Calculated properties

Compound; Space group; Functional; Remark; Mixing energy relative to InBSb2 and InGaSb2 in the P3m1 structure [meV per atom]
In2GaBSb4; Pm, No. 6; optB88-vdW; doubtful: it includes the strain energy of another functional's geometry; -0.659
In4GaB3Sb8; P3m1, No. 156; MS-B86bl; doubtful: the cell isn't fully relaxed; 2.451